At the r²SCAN level, an O atom (bonded to 2 In and 1 Zn; 2.95 Å from the defect) at interstitial H (charge +1; as a hydroxyl; nearest metals Ga at 2.4 Å, Zn at 2.6 Å, Ga at 3.2 Å, In at 3.2 Å and Ga at 3.4 Å) in low-density a-InGaZnO4 model with ρ = 4.75 g·cm⁻³ (remark: not checked against measurements; a learned potential made the glass; includes a lasting rearrangement of the glass; without the cell's charged background, about 0.2 eV higher per unit of positive charge; with the core hole its sign may differ) shows an O 1s binding energy shift without final-state effects, relative to the O average in the defect-free film of -0.47 eV and an O 1s binding energy shift without final-state effects, relative to the same atom in the absence of the defect of 0.10 eV.